Simulation summary

According to MS2, Mn6MgInC2 (Fm-3m, #225) (AFM, alternating (111) planes) (remark: doubtful: the cell isn't fully relaxed) has a density of states within about 0.2 eV of the Fermi level of 0.742 states/eV per atom, a spin polarisation near the Fermi level of 1.58 %, a largest spin moment on one atom of 2.122 μB and an energy relative to the ferromagnetic start of -1.38 meV per Mn atom.